formula	symmetry	system	method	ΔM$_{tot}$ per vacancy [μB]
Cd$_{5}$I$_{8}$	P2/m, no. 10	neutral missing Cd atom	r2SCAN+rVV10	0.00
CsZr$_{2}$N$_{3}$	I4/mmm, no. 139	neutral missing N atom	r²SCAN	0.00
Ti$_{4}$V$_{2}$NiPd	Pmmm, no. 47	neutral missing Ti atom	r²SCAN	0.00